Task: estimate the DFT-r2SCAN result for Zn3S2Se (No. 160).
Answer: lattice constant a 3.874 Å, lattice constant c 57.07 Å, density 4.557 g/cm³ and mean distance to the nearest neighbour 2.351 Å

Q: What does DFT-r2SCAN give for MgIrNiGa (No. 119)?
A: The volume is 13.4 Å³/atom.

Q: What does r2SCAN+D3(BJ) give for Al2NP (No. 26)?
A: The hole mass (harmonic mean over directions) is 0.444 m_e.

Task: estimate the r2SCAN-L result for MgHfCoGa (F-43m).
Answer: energy of formation -0.19 eV/atom

Task: estimate the PET-OMAD-S (machine-learned potential) result for Ru4Al3Ga (No. 229).
Answer: volume 13.2 Å³/atom

Q: What does DFT-PBEsol give for Co2Sn3Si (No. 224)?
A: The density of states within about 0.4 eV of the Fermi level is 0.530 states/eV per atom and the highest zone-centre vibration of the computed cell is 248.0 cm⁻¹.

Task: estimate the r2SCANh result for Ga2AlPTe3 (No. 8).
Answer: calculated band gap 0.91 eV

Q: What does DFT-r2SCAN give for Co4Al4Si3Ge (No. 107)?
A: The energy of formation is -0.35 eV/atom.

Q: What does HSE06+D3 give for YSeI (Pmmn) (-2% biaxial strain in the (001) plane)?
A: The calculated smallest direct gap is 3.023 eV, the energy relative to the unstrained cell is 7.199 meV/atom and the mean in-plane stress, positive in tension is -1.615 GPa.

Task: estimate the LDA+U result for rhombohedral BiFeO3 (No. 161) (-1% (0001) biaxial strain).
Answer: largest spin moment on one atom 4.091 μB
Measurements on unstrained BiFeO3 (R3c) find an ordered moment of 3.8 μB (for Fe, approximate).

Task: estimate the MACE-MPA-0 (machine-learned potential) result for Ru2TiMoSi4 (No. 6).
Answer: lowest optical phonon at the zone centre (negative if imaginary) 92.25 cm⁻¹

Task: estimate the DFT-HSE06 result for ZrWSe2Te2 (No. 10).
Answer: calculated band gap 0.00 eV